{"compound": "Ti3Co2PtSi3", "space_group": "Cm", "system": "+1% uniaxial strain along [001]", "method": "DFT (r2SCAN)", "volume [Å³ per atom]": 14.8}